| crystal | symmetry | case | method | result |
|---|---|---|---|---|
| ordered NbW0.75Mo0.25 | Pmmm, orthorhombic | - | DFT (r2SCAN) | ρλ along the worst axis 8.76 ×10⁻¹⁶ Ω m² |
| K3Sr2BiO6 | C2/m | - | r2SCAN + spin-orbit coupling | valence-band spin splitting 0.00 meV; k-linear spin-splitting coefficient of the valence band 0.00 eV Å; conduction-band spin splitting 0.00 meV; conduction-band spin-splitting coefficient α 0.00 eV Å |
| Rb2LiMoF6 | Fm-3m | - | hybrid DFT (HSE06) | magnitude of the largest Mo magnetic moment within atomic spheres 1.74 Bohr magnetons |
| neodymium triformate | R3m, rhombohedral | - | DFT (r2SCAN) | H–C nearest-neighbor distance 1.10 Å; C–O nearest-neighbor distance 1.25 Å; Nd–O nearest-neighbor distance 2.46 Å |
| BiSn2Ag | P4/mmm, tetragonal | - | r2SCAN+rVV10 | reflectance at 450 nm 78 %; reflectance at 550 nm 80 %; reflectance at 633 nm 79 %; reflectance at 650 nm 79 % |
| C6H22N4OS3Sn | P-1, triclinic | 119Sn Mössbauer spectroscopy | r2SCAN+rVV10 | Sn Mössbauer shift δ (w.r.t. CaSnO3 or SnO2) 1.31 mm/s; quadrupole splitting (QS) at the Sn site 1.28 mm/s; electric field gradient V_zz at Sn -13.7 ×10²¹ V/m²; asymmetry parameter of the electric field gradient at Sn 0.88 |
| Sn8Pd3Ca3 | C2/m, monoclinic | - | DFT (r2SCAN) | Pd–Sn nearest-neighbor distance 2.65 Å; Ca–Sn nearest-neighbor distance 3.25 Å |
| PtLaGeO | P4/nmm, tetragonal | - | DFT (r2SCAN) | atomic volume 18.9 Å3/atom |
| PuPt2GeH | Cmcm | - | DFT (r2SCAN) | atomic volume 15.9 Å3/atom |
| CuIrCaSi2 | I-4m2, tetragonal | - | DFT (r2SCAN) | C_abs/V of a small sphere in water (400–700 nm) 29 μm²/μm³; C_abs/V of a small sphere in water (700–1350 nm) 4.9 μm²/μm³ |
| TaCu2AgSe4 | P-42m, tetragonal | - | r2SCAN+rVV10 shifted to the HSE06 gap | calculated blueshift of the absorption onset from the bandgap 0.72 eV; photon energy hν at the 10 per micron onset of direct absorption 3.14 eV; direct-transition absorption coefficient α(589 nm) 0.00 per μm; limiting efficiency of a 0.5-micrometre-thick solar cell based on the direct absorption spectrum 3.1 % |
| Au8V | I4/mmm, tetragonal | - | DFT (r2SCAN) | ρλ along the worst axis 20.2 ×10⁻¹⁶ Ω m² |